DFT results

When GaN2OP (space group Cm, No. 8) (ε_biax = +1.5% in the (001) plane) is calculated with SevenNet-0 (machine-learned potential), the ΔE vs. the undeformed cell is 5.347 meV atom⁻¹ and the average of the two in-plane principal stresses (tension taken as positive) is 4.520 GPa.
We ran CHGNet 0.3.0 (machine-learned potential) on corundum-type In2O3 (space group R-3c, No. 167) (ε_biax = +3% in the (0001) plane) and found that its ΔE vs. the undeformed cell is 15.28 meV atom⁻¹ and its average of the two in-plane principal stresses (tension taken as positive) is 6.351 GPa.
When Li2N2O3S3 (space group C2, No. 5) (uniaxial [100] strain of +2%, laterally clamped) is calculated with DFT-r2SCAN, the ΔE vs. the undeformed cell is 0.718 meV atom⁻¹ and the uniaxial stress (tension positive) is 0.733 GPa.
We ran PET-OMat-S (machine-learned potential) on HfWN2 (hafnium tungsten nitride) (space group P-6m2, No. 187) (-3% axial strain in the [1-100] direction) and found that its ΔE vs. the undeformed cell is 6.840 meV atom⁻¹ and its uniaxial stress (tension positive) is -6.320 GPa.
We ran PET-OMAD-S (machine-learned potential) on a sheet of ZnWO4 (+1% biaxial strain in its plane) and found that its ΔE vs. the undeformed cell is 1.885 meV atom⁻¹ and its mean in-plane 2D stress (positive = tensile) is 1.578 N/m.
We ran MACE-MPA-0 (machine-learned potential) on a nanosheet of ZrTiTe4 (zirconium titanium telluride) (biaxially strained in plane by -0.75%) and found that its ΔE vs. the undeformed cell is 0.834 meV atom⁻¹ and its mean in-plane 2D stress (positive = tensile) is -0.418 N/m.
When Sr4AuInN2 (strontium gold indium nitride) (space group Amm2, No. 38) (+1.2% axial strain in the [100] direction) is calculated with SevenNet-l3i5 (machine-learned potential), the ΔE vs. the undeformed cell is 0.623 meV atom⁻¹ and the uniaxial stress (tension positive) is 0.651 GPa.
We ran PET-MAD-S 1.6 (machine-learned potential) on WMoN2 (tungsten molybdenum nitride) (space group P3m1, No. 156) (+5.4% shear deformation between [11-20] and [1-100]) and found that its ΔE vs. the undeformed cell is 12.92 meV atom⁻¹ and its σ_shear is 7.994 GPa.
When intermetallic MnFeCo2Ni4 (space group Pmm2, No. 25) (+2.25% biaxial (001) strain at constant perpendicular cell length) is calculated with MACE-MPA-0 (machine-learned potential), the ΔE vs. the undeformed cell is 12.61 meV atom⁻¹ and the average of the two in-plane principal stresses (tension taken as positive) is 7.610 GPa.
We ran WC on KRb3Ni2O4 (potassium rubidium nickel oxide) (space group Amm2, No. 38) (ε_biax = +1.2% in the (001) plane) (remark: doubtful: it includes the strain energy of another functional's geometry) and found that its ΔE vs. the undeformed cell is 6.598 meV atom⁻¹.
When HfS2Se2Zr (space group P-3m1, No. 164) (ε_biax = +1% in the (0001) plane) is calculated with PBE+D3(BJ), the ΔE vs. the undeformed cell is 2.016 meV atom⁻¹ and the average of the two in-plane principal stresses (tension taken as positive) is 1.452 GPa.
When AsGa8P7 (space group R3, No. 146) (ε_biax = -1% in the (0001) plane) is calculated with DFT-PBEsol, the ΔE vs. the undeformed cell is 2.269 meV atom⁻¹ and the average of the two in-plane principal stresses (tension taken as positive) is -1.814 GPa.
We ran rigid-ion Morse (force field) on ZrTi3O8 (zirconium titanium oxide) (space group P-4m2, No. 115) (ε_biax = -1.2% in the (110) plane) and found that its ΔE vs. the undeformed cell is 3.091 meV atom⁻¹ and its average of the two in-plane principal stresses (tension taken as positive) is -3.401 GPa.
We ran PBE+D3(BJ) on 3R-InSe (+1% axial strain in the [11-20] direction) and found that its ΔE vs. the undeformed cell is 0.460 meV atom⁻¹ and its uniaxial stress (tension positive) is 0.516 GPa.
When In2GaAlO6 (space group P-6m2) (+4.5% shear strain between [0001] and [11-20]) is calculated with PW91, the ΔE vs. the undeformed cell is 7.070 meV atom⁻¹ and the σ_shear is 4.244 GPa.
When intermetallic Fe5Ni (space group Cmmm, No. 65) (ε_biax = +1.5% in the (001) plane) is calculated with EAM (force field), the ΔE vs. the undeformed cell is 5.879 meV atom⁻¹ and the average of the two in-plane principal stresses (tension taken as positive) is 5.408 GPa.
We ran DFT-PBE on rhombohedral BaO3Ti (space group R3m, No. 160) (-1% axial strain in the [0001] direction) and found that its ΔE vs. the undeformed cell is 0.959 meV atom⁻¹ and its uniaxial stress (tension positive) is -2.030 GPa.
When a nanosheet of HfVS4 (hafnium vanadium sulfide) (+0.8% in-plane uniaxial strain perpendicular to the shortest lattice vector) is calculated with MACE-MPA-0 (machine-learned potential), the ΔE vs. the undeformed cell is 0.449 meV atom⁻¹ and the σ_2D (uniaxial, tensile positive) is 0.514 N/m.
When Ti7CN6 (space group R-3m) (-2.4% uniaxial strain along [0001]) is calculated with PET-OMat-S (machine-learned potential), the ΔE vs. the undeformed cell is 6.500 meV atom⁻¹ and the uniaxial stress (tension positive) is -8.947 GPa.
When ScGa2AlN4 (scandium gallium aluminum nitride) (space group Pm, No. 6) (+2% axial strain in the [010] direction) is calculated with DFT-PBE, the ΔE vs. the undeformed cell is 3.407 meV atom⁻¹ and the uniaxial stress (tension positive) is 4.492 GPa.
We ran PET-OMAD-S (machine-learned potential) on intermetallic NaPt3Al (space group P6/mmm, No. 191) (+2% axial strain in the [0001] direction) and found that its ΔE vs. the undeformed cell is 4.466 meV atom⁻¹ and its uniaxial stress (tension positive) is 4.250 GPa.
When rutile HfO2 (space group P42/mnm, No. 136) (uniaxial [100] strain of +3.6%, laterally clamped) is calculated with PET-OMAD-S+D3(BJ) (machine-learned potential), the ΔE vs. the undeformed cell is 12.74 meV atom⁻¹ and the uniaxial stress (tension positive) is 9.298 GPa.
When HfSnO4 (space group Cmmm) (+2% biaxial strain in the (001) plane) is calculated with DFT-PBE, the ΔE vs. the undeformed cell is 9.429 meV atom⁻¹ and the average of the two in-plane principal stresses (tension taken as positive) is 5.764 GPa.
When antifluorite Li2Te (space group Fm-3m) (-3% uniaxial strain along [001]) is calculated with revPBE+D3, the ΔE vs. the undeformed cell is 2.410 meV atom⁻¹ and the uniaxial stress (tension positive) is -1.093 GPa.